Computed values

Compound, Space group, Method, Bulk elastic modulus [GPa]
tetragonal SrGaSi, "I41md, no. 109", PBEsol, 56